Compound; Method; Remark; Result
1L-PtSeTe/1L-hafnium diselenide; r²SCAN+rVV10; unreliable, as it has next to no gap; "interface binding energy 14.3 meV/Å²; interlayer separation 3.61 angstrom; interface dipole -0.150 eV"
1L-CaFI/1L-zirconium disulfide; r²SCAN+rVV10; -; "interface binding energy 11.3 meV/Å²; interlayer separation 3.56 angstrom; interface dipole -0.119 eV"
1L-platinum diselenide/1L-hafnium nitride bromide; r²SCAN+rVV10; -; "interface binding energy 13.6 meV/Å²; interlayer separation 3.54 angstrom; interface dipole 0.111 eV"
1L-gallium germanium telluride/1L-PtSeTe; r²SCAN+rVV10; -; "interface binding energy 13.2 meV/Å²; interlayer separation 3.90 angstrom; interface dipole -0.0775 eV"
1L-Mo0.75W0.25Te2/1L-platinum diselenide; r²SCAN+rVV10; -; "interface binding energy 16.2 meV/Å²; interlayer separation 3.66 angstrom; interface dipole -0.190 eV"
1L-antimony telluride/1L-tin diselenide; r²SCAN+rVV10; unreliable, as it has next to no gap; "interface binding energy 14.3 meV/Å²; interlayer separation 3.51 angstrom; interface dipole -0.170 eV"
1L-SrFI/1L-zirconium nitride bromide; r²SCAN+rVV10; -; "interface binding energy 10.5 meV/Å²; interlayer separation 3.68 angstrom; interface dipole 0.0115 eV"
HfSeS on MoSe2; r²SCAN+rVV10; -; "interface binding energy 15.4 meV/Å²; interlayer separation 3.43 angstrom; interface dipole 0.0320 eV"
1L-molybdenum sulfide selenide/1L-molybdenum ditelluride; r²SCAN+rVV10; -; "interface binding energy 17.4 meV/Å²; interlayer separation 3.62 angstrom; interface dipole 0.127 eV"
HfS2 on GaS; r²SCAN+rVV10; -; "interface binding energy 13.4 meV/Å²; interlayer separation 3.36 angstrom; interface dipole 0.0690 eV"
1L-WSi2N4/1L-Mo0.75W0.25Se2; r²SCAN+rVV10; -; "interface binding energy 19.1 meV/Å²; interlayer separation 3.38 angstrom; interface dipole -0.153 eV"
1L-gallium(II) sulfide/1L-tin monosulfide; r²SCAN+rVV10; -; "interface binding energy 14.9 meV/Å²; interlayer separation 3.48 angstrom; interface dipole -0.0528 eV"
1L-CH/1L-BiBrTe; r²SCAN+rVV10; -; "interface binding energy 12.0 meV/Å²; interlayer separation 2.98 angstrom; interface dipole -0.0726 eV"
1L-molybdenum disulfide/1L-bismuth oxybromide; r²SCAN+rVV10; -; "interface binding energy 13.9 meV/Å²; interlayer separation 3.40 angstrom; interface dipole 0.219 eV"
1L-lead iodide/1L-tungsten diselenide; r²SCAN+rVV10; -; "interface binding energy 11.8 meV/Å²; interlayer separation 3.66 angstrom; interface dipole -0.0453 eV"
1L-tin disulfide/1L-germanium monohydride; r²SCAN+rVV10; unreliable, as it has next to no gap; "interface binding energy 8.24 meV/Å²; interlayer separation 2.66 angstrom; interface dipole -0.0204 eV"
ZrSeS on Mo0.75W0.25Se2; r²SCAN+rVV10; -; "interface binding energy 15.6 meV/Å²; interlayer separation 3.40 angstrom; interface dipole 0.0851 eV"
PtSe2 on GeSe; r²SCAN+rVV10; -; "interface binding energy 20.2 meV/Å²; interlayer separation 3.19 angstrom; interface dipole 0.148 eV"
1L-Mo0.25W0.75Te2/1L-PtSeS; r²SCAN+rVV10; -; "interface binding energy 16.1 meV/Å²; interlayer separation 3.57 angstrom; interface dipole -0.229 eV"
WSeTe on BiI3; r²SCAN+rVV10; unreliable, as it has next to no gap; "interface binding energy 12.4 meV/Å²; interlayer separation 3.87 angstrom; interface dipole -0.0171 eV"
1L-magnesium bromide/1L-In2Se3-oct; r²SCAN+rVV10; -; "interface binding energy 10.1 meV/Å²; interlayer separation 3.60 angstrom; interface dipole -0.0815 eV"
1L-molybdenum diselenide/1L-antimony telluride; r²SCAN+rVV10; -; "interface binding energy 15.8 meV/Å²; interlayer separation 3.60 angstrom; interface dipole 0.0152 eV"
1L-PtSSe/1L-zirconium diselenide; r²SCAN+rVV10; -; "interface binding energy 14.6 meV/Å²; interlayer separation 3.43 angstrom; interface dipole -0.0833 eV"
1L-cadmium iodide/1L-bismuth telluroiodide; r²SCAN+rVV10; -; "interface binding energy 9.57 meV/Å²; interlayer separation 3.80 angstrom; interface dipole -0.0271 eV"
1L-Mo0.25W0.75Se2/1L-SnSb2Te4; r²SCAN+rVV10; -; "interface binding energy 15.7 meV/Å²; interlayer separation 3.62 angstrom; interface dipole -0.00312 eV"
1L-PtSeS/1L-platinum diselenide; r²SCAN+rVV10; -; "interface binding energy 15.2 meV/Å²; interlayer separation 3.33 angstrom; interface dipole 0.155 eV"
MoSeS on MoTeS; r²SCAN+rVV10; -; "interface binding energy 17.6 meV/Å²; interlayer separation 3.35 angstrom; interface dipole -0.0251 eV"
1L-PtSTe/1L-hafnium trisulfide; r²SCAN+rVV10; -; "interface binding energy 16.3 meV/Å²; interlayer separation 3.62 angstrom; interface dipole -0.0232 eV"
1L-gallium selenide/1L-MoSi2N4; r²SCAN+rVV10; -; "interface binding energy 15.9 meV/Å²; interlayer separation 3.43 angstrom; interface dipole 0.106 eV"
1L-Mo0.75W0.25Te2/1L-molybdenum ditelluride; r²SCAN+rVV10; -; "interface binding energy 17.0 meV/Å²; interlayer separation 3.89 angstrom; interface dipole 0.0263 eV"
LaOI on ZrSSe; r²SCAN+rVV10; -; "interface binding energy 11.5 meV/Å²; interlayer separation 3.60 angstrom; interface dipole -0.119 eV"
1L-carbon monofluoride/1L-In2Se3-oct; r²SCAN+rVV10; -; "interface binding energy 11.4 meV/Å²; interlayer separation 2.93 angstrom"